Computed values

In on Al's site near the interface of Al2O3 on As-terminated In0.5Ga0.5As(001) (5.1 Å into the amorphous Al2O3 from interface 1, the upper As-terminated (001) face of In0.5Ga0.5As against Al2O3, at a site bonded to 5 O) was studied in HSE06 hybrid DFT (remark: one site in one model; one charge is only metastable; the glass itself may hold the carrier; includes a wider rearrangement of the stack; not converged with the cell's size; this method missed its lab check; includes rebonding), where its ΔQ (0/-2) equals 24.1 amu^½ Å.

Ti on the Hf site in HfZrO4 [Pc, no. 7] (net spin 0 μB at charge 0 and 1 μB at charge -1) was studied in HISS, where its ΔQ (0/-1) equals 2.02 amu^½ Å and its largest atomic displacement between the 0 and -1 charge states equals 0.18 angstrom.

Within HSE06 hybrid DFT, interstitial N in zinc-blende GaAs [F-43m] (net spin 0 μB at charge +1 and 1 μB at charge 0, in a metastable form at charge +1) is found to have a ΔQ (+1/0) of 1.24 amu^½ Å and a largest atomic displacement between the +1 and 0 charge states of 0.04 angstrom.

Fe on Ga's site next to Zn on Ga's site in wurtzite GaN [P63mc] (net spin 4 μB at charge 0 and 5 μB at charge -1, in a metastable form at charge 0) was studied in HSE06 hybrid DFT, where its ΔQ (0/-1) equals 1.13 amu^½ Å and its largest atomic displacement between the 0 and -1 charge states equals 0.08 angstrom.

Within r2SCAN meta-GGA, Mo on Al's site in alpha-Al2O3 [R-3c] (net spin 1 μB at charge +2 and 2 μB at charge +1) is found to have a ΔQ (+2/+1) of 1.12 amu^½ Å and a largest atomic displacement between the +2 and +1 charge states of 0.12 angstrom.

Within HISS, Ir on the Si site in zinc-blende SiGe (an ordered alloy, net spin 0 μB at charge +1 and 1 μB at charge 0) is found to have a ΔQ (+1/0) of 2.46 amu^½ Å and a largest atomic displacement between the +1 and 0 charge states of 0.10 angstrom.

Within HISS, a complex of C on the O site and an O monovacancy in baddeleyite-type HfO2 (on the O site with 4 Hf neighbours at a mean 2.20 Å and the O site with 3 Hf neighbours at a mean 2.08 Å, net spin 1 μB at charge +1 and 0 μB at charge 0) (remark: one charge is never the lowest (negative U)) is found to have a ΔQ (+1/0) of 3.05 amu^½ Å and a largest atomic displacement between the +1 and 0 charge states of 0.11 angstrom.

N on the O site in cubic Sc2O3 (net spin 1 μB at charge +2 and 0 μB at charge +1) was studied in DD-r2SCAN, where its ΔQ (+2/+1) equals 1.71 amu^½ Å and its largest atomic displacement between the +2 and +1 charge states equals 0.13 angstrom.

Si on Al's site next to a vacancy of Al in wurtzite AlN [P63mc] (net spin 2 μB at charge +2 and 3 μB at charge +1, in a metastable form at charge +2) was studied in HSE06 hybrid DFT (remark: may be a broken-symmetry spin state; the spin is unsure; the pair isn't bound at some charges), where its ΔQ (+2/+1) equals 1.22 amu^½ Å and its largest atomic displacement between the +2 and +1 charge states equals 0.14 angstrom.

Within HSE06 hybrid DFT, Hf on the La site in hexagonal La2O3 (net spin 1 μB at charge 0 and 0 μB at charge -1, in a metastable form at charge 0) (remark: one charge is never the lowest (negative U)) is found to have a ΔQ (0/-1) of 2.60 amu^½ Å and a largest atomic displacement between the 0 and -1 charge states of 0.09 angstrom.

Within HSE06 hybrid DFT, Pt on the Zr site in monoclinic ZrO2 [P21/c, no. 14] (net spin 1 μB at charge -3 and 0 μB at charge -4, in a metastable form at charge -4) (remark: one charge is never the lowest (negative U); it has rearranged away from the named sites) is found to have a ΔQ (-3/-4) of 5.73 amu^½ Å and a largest atomic displacement between the -3 and -4 charge states of 0.35 angstrom.

Within DD-r2SCAN, a complex of Mg on the Si site and interstitial H in 4H-SiC (on the quasi-cubic site of Si, net spin 1 μB at charge 0 and 0 μB at charge -1) is found to have a ΔQ (0/-1) of 0.82 amu^½ Å and a largest atomic displacement between the 0 and -1 charge states of 0.07 angstrom.

Within DD-r2SCAN, a complex of a native O interstitial and a native O interstitial in InGaZnO4 [P2/m, no. 10] (with its cations ordered, net spin 1 μB at charge +1 and 0 μB at charge 0) (remark: one charge is never the lowest (negative U); the pair isn't bound at some charges) is found to have a ΔQ (+1/0) of 4.81 amu^½ Å and a largest atomic displacement between the +1 and 0 charge states of 0.67 angstrom.

Within HSE06 hybrid DFT, N_O near the a-Al2O3/a-InGaZn4O7 interface (5.2 Å into the amorphous Al2O3 from interface 1, at a site bonded to 3 Al) (remark: one site in one model; this method missed its lab check; includes rebonding) is found to have a ΔQ (+1/-1) of 9.0 amu^½ Å.

Within DD-r2SCAN, a complex of substitutional Te and substitutional Te in Si-I (net spin 1 μB at charge +1 and 0 μB at charge 0) (remark: depends on the cell's size) is found to have a ΔQ (+1/0) of 0.96 amu^½ Å and a largest atomic displacement between the +1 and 0 charge states of 0.06 angstrom.

an intact Ge-Si bond near the SiO2/Ge interface on the (001) face (0.2 Å into the amorphous SiO2 from interface 2, at a site bonded to 2 Ge + 1 O + 1 Si) was studied in HSE06 hybrid DFT (remark: one site in one model; one charge is only metastable; includes a wider rearrangement of the stack; the defect moves or rebonds away from this site; not converged with the cell's size; this method missed its lab check; includes rebonding), where its ΔQ (+2/+1) equals 8.8 amu^½ Å.

Li on the Ga site in 3C-GaP (net spin 1 μB at charge -1 and 0 μB at charge -2) was studied in HISS, where its ΔQ (-1/-2) equals 2.39 amu^½ Å and its largest atomic displacement between the -1 and -2 charge states equals 0.23 angstrom.

A complex of Na on the Zn site and an O monovacancy in wurtzite ZnO (net spin 0 μB at charge +1 and 1 μB at charge 0) was studied in HSE06 hybrid DFT (remark: one charge is never the lowest (negative U)), where its ΔQ (+1/0) equals 6.38 amu^½ Å and its largest atomic displacement between the +1 and 0 charge states equals 0.45 angstrom.

Within HSE06 hybrid DFT, Ge on the Hf site in HfSiO4 [I41/amd, no. 141] (net spin 1 μB at charge +1 and 0 μB at charge 0) is found to have a ΔQ (+1/0) of 2.59 amu^½ Å and a largest atomic displacement between the +1 and 0 charge states of 0.18 angstrom.

A complex of a Ga monovacancy and interstitial H in β-Ga2O3 (on the Ga site with 4 O neighbours at a mean 1.84 Å, net spin 2 μB at charge 0 and 1 μB at charge -1, in a metastable form at charge 0) was studied in r2SCAN meta-GGA (remark: one charge is never the lowest (negative U); the spin is unsure), where its ΔQ (0/-1) equals 2.26 amu^½ Å and its largest atomic displacement between the 0 and -1 charge states equals 0.18 angstrom.

Within HSE06 hybrid DFT, O on N's site in Si2N2O [Cmc21] (net spin 0 μB at charge -1 and 1 μB at charge -2, in a metastable form at charge -2) (remark: one charge is never the lowest (negative U); one charge would lose its carrier to a band) is found to have a ΔQ (-1/-2) of 3.88 amu^½ Å and a largest atomic displacement between the -1 and -2 charge states of 0.44 angstrom.

Within HSE06 hybrid DFT, a Ge vacancy near the interface of Al2O3 on Ge(001) (0.6 Å into the Ge from interface 1, the upper (001) face of Ge against Al2O3, at a site bonded to 2 Ge + 2 O) (remark: one site in one model; the defect moves or rebonds away from this site; includes a wider rearrangement of the stack; its rebonding leaves an atom further out short of a bond; not converged with the cell's size; this method missed its lab check; includes rebonding) is found to have a ΔQ (-2/-4) of 14.1 amu^½ Å.

A complex of Ti on the In site and an In monovacancy in bixbyite In2O3 [Ia-3, no. 206] (on the In site with 6 O neighbours at a mean 2.18 Å and the In site with 6 O neighbours at a mean 2.19 Å, net spin 2 μB at charge +2 and 1 μB at charge +1) was studied in HISS (remark: the same atoms are lower as another defect), where its ΔQ (+2/+1) equals 3.09 amu^½ Å and its largest atomic displacement between the +2 and +1 charge states equals 0.17 angstrom.

Os on the Sn site in rutile SnO2 (net spin 2 μB at charge +2 and 3 μB at charge +1, in a metastable form at charge +2) was studied in HISS, where its ΔQ (+2/+1) equals 1.74 amu^½ Å and its largest atomic displacement between the +2 and +1 charge states equals 0.10 angstrom.